First-principles data

Within r2SCAN+rVV10, the etch step (*O)3Si(OCH3) + HF(g) + NH3(g) → (*O)3SiF + CH3OH(g) + NH3(g) (HF replacing OCH3, with NH3 as the proton's relay) on α-cristobalite SiO2(101) with 4.9 OCH3 per nm² (1.63 nm² cell) is found to have an E_HOMO − E_vac of the slab before reaction of -6.72 eV, a lowest unoccupied level of the slab relative to the vacuum level before reaction of -0.48 eV, an E_HOMO − E_vac of the slab (after the step, any gaseous product desorbed) of -6.84 eV and a lowest unoccupied eigenvalue of the reacted slab, referenced to the vacuum level, with no gas-phase products present of -0.61 eV. The etch step (*N)(*O)2Si(OH) + H2O(g) → (*N)(*O)Si(OH)2 + *OH (H2O breaking the Si-O back bond, with a neighbouring group of the surface as the proton's relay) on non-crystalline Si2N2O with functional groups at areal densities of 1.7 nm⁻² (NH2), 3.4 nm⁻² (OH) and 3.4 nm⁻² (NH) (at the Si that starts bonded to O at 1.62, O at 1.63, O at 1.63 and N at 1.71 Å, whose 1.63 Å bond breaks, 1.18 nm² cell) was studied in r2SCAN+rVV10 (remark: one patch of a glass that a learned potential made; one site of one small amorphous model; the surface is metastable, as it has a lower form), where its E_HOMO − E_vac of the slab before reaction equals -5.75 eV and its lowest unoccupied level of the slab relative to the vacuum level before reaction equals -1.30 eV. Within r2SCAN+rVV10, the etch step (*N)2(*NH)Hf(NH2) + HF(g) → (*N)2(*NH)HfF + NH3(g) (HF replacing NH2; Hf in place of the reacting Si atom; the site also has a dative bond to *NH) on β-Si3N4(0001) surface with 6.0 NH2 groups and 6.0 NH groups per nm² (1.50 nm² cell) is found to have an E_HOMO − E_vac of the slab before reaction of -4.28 eV, a lowest unoccupied level of the slab relative to the vacuum level before reaction of -0.64 eV, an E_HOMO − E_vac of the slab (after the step, any gaseous product desorbed) of -4.54 eV and a lowest unoccupied eigenvalue of the reacted slab, referenced to the vacuum level, with no gas-phase products present of -0.71 eV. Within r2SCAN+rVV10, the etch step I2(g) → I (held as an anion, near the surface but with no covalent bond to it) + I (on a further Si), with the surface's Si-Si parted, and Si-H formed (the first reaction of I2 near the Si-Si back bond of (*Si)SiI3; once the site has reacted with 2 HI) on Si(100)-2×1 with the dangling bond of every dimer atom saturated by one H (1.18 nm² cell) (remark: its k-points omit Γ, so the gap may be too wide) is found to have an E_HOMO − E_vac of the slab before reaction of -5.51 eV and a lowest unoccupied level of the slab relative to the vacuum level before reaction of -3.72 eV.